LAK run on Zr4HfWPd2Si8 (Cm) (remark: doubtful: the cells may differ in a second way, such as a distortion that only some of them made, so their differences needn't come from the stated change) finished: density of states N(E) averaged over approximately E_F ± 0.4 eV = 0.424 states/eV per atom
DFT-PBEsol run on ScZrGa4 (Imm2), Ta substituting for Sc, 25% Ta finished: density of states N(E) averaged over approximately E_F ± 0.4 eV = 0.322 states/eV per atom